Formula, Space group, Theory, (∂Eg/∂T)_V at 300 K [meV/K], Zero-point vibrational correction to the bandgap without lattice expansion [meV], Constant-volume vibrational band-gap renormalisation at 300 K [meV]
BaSbF5, Pbcm, r²SCAN, -1.60, -649, -927